Simulation summary

In5AlP6 (Cm), +1.5% uniaxial strain along [001] by r2SCAN → orientationally averaged effective hole mass (harmonic average) 0.214 m_0, E(ε) − E(0) 1.132 meV atom⁻¹, uniaxial stress σ (positive in tension) 1.013 GPa
GeSi2O6 (C222), -1% uniaxial strain along [001] by GLLB-SC → effective mass of electrons 0.60 m_0